alpha-Zn2V2O7 (C2/c), (11-1) surface by r2SCAN+rVV10 (remark: about 0.5 eV more on a face of like energy) -> semi-local DFT electron affinity (EA) 4.67 eV, E_vac − E_VBM (semilocal DFT) 7.38 eV
ordered Sc0.5Al0.5N (Pna2_1), (100) surface by r2SCAN -> semi-local DFT electron affinity (EA) 1.32 eV, E_vac − E_VBM (semilocal DFT) 4.74 eV
CaZrSi2O7 (C2), (100) surface by r2SCAN+rVV10 -> semi-local DFT electron affinity (EA) 2.89 eV, E_vac − E_VBM (semilocal DFT) 8.28 eV
Sc3AlO6 (R-3), (21-34) surface by r2SCAN -> semi-local DFT electron affinity (EA) 1.29 eV, E_vac − E_VBM (semilocal DFT) 6.29 eV
CsTbS2 (P63/mmc), (0001) surface by r2SCAN+rVV10 (remark: 4f levels left out) -> semi-local DFT electron affinity (EA) -0.42 eV, E_vac − E_VBM (semilocal DFT) 2.06 eV
MgBe2Te3 (magnesium beryllium telluride) (Cc), (101) surface by r2SCAN+rVV10 -> semi-local DFT electron affinity (EA) 3.19 eV, E_vac − E_VBM (semilocal DFT) 5.56 eV
BiSe2 (bismuth selenide) (C2/m), (001) surface by r2SCAN+rVV10 (remark: from the mean of two unlike faces) -> semi-local DFT electron affinity (EA) 4.07 eV, E_vac − E_VBM (semilocal DFT) 4.88 eV
Cd(OH)F (Pmn2_1), (010) surface by r2SCAN+rVV10 -> semi-local DFT electron affinity (EA) 4.71 eV, E_vac − E_VBM (semilocal DFT) 7.23 eV
wurtz-stannite Cu2CdSiS4, (010) surface by r2SCAN+rVV10 -> semi-local DFT electron affinity (EA) 3.78 eV, E_vac − E_VBM (semilocal DFT) 5.24 eV
Sr2BiRuO6 (strontium bismuth ruthenium oxide) (C2/m), (110) surface by r2SCAN+rVV10 (remark: about 1.4 eV more on a face of like energy) -> semi-local DFT electron affinity (EA) 2.94 eV, E_vac − E_VBM (semilocal DFT) 3.58 eV
MgHfO3 (R3c), (11-20) surface by r2SCAN+rVV10 (remark: about 0.4 eV less on a face of like energy) -> semi-local DFT electron affinity (EA) 1.80 eV, E_vac − E_VBM (semilocal DFT) 7.70 eV
K2PtTe2 (potassium platinum telluride) (Immm), (011) surface by r2SCAN+rVV10 -> semi-local DFT electron affinity (EA) 2.57 eV, E_vac − E_VBM (semilocal DFT) 3.57 eV
CdRe2O8 (cadmium rhenium oxide) (P-3m1), (0001) surface by r2SCAN+rVV10 -> semi-local DFT electron affinity (EA) 4.77 eV, E_vac − E_VBM (semilocal DFT) 9.27 eV
AlAsO4 (P3_121), (01-12) surface by r2SCAN+rVV10 -> semi-local DFT electron affinity (EA) 3.57 eV, E_vac − E_VBM (semilocal DFT) 8.57 eV
SmCrO4Cl (C2/m), (001) surface by r2SCAN+rVV10 (remark: 4f levels left out) -> semi-local DFT electron affinity (EA) 6.07 eV, E_vac − E_VBM (semilocal DFT) 7.80 eV
BaTe3 (P-421m), (100) surface by r2SCAN+rVV10 -> semi-local DFT electron affinity (EA) 4.34 eV, E_vac − E_VBM (semilocal DFT) 5.44 eV